Simulation summary

PBEsol predicts that Ag<sub>2</sub>SrSnCl<sub>6</sub> in R3 has a static dielectric constant ε<sub>0</sub> of 12.5.
r2SCAN gives NaGaO2 in I-42d (-2% biaxial strain in the (100) plane) a static dielectric constant ε<sub>0</sub> of 7.0.
r2SCAN predicts that CsKRb<sub>2</sub>Br<sub>4</sub>F<sub>4</sub> in Amm2 has a static dielectric constant ε<sub>0</sub> of 11.3.
r2SCAN+D3(BJ)-ATM gives CsIrTe2 in R-3m (+0.75% uniaxial strain along [0001]) (remark: doubtful) a static dielectric constant ε<sub>0</sub> of 13.1.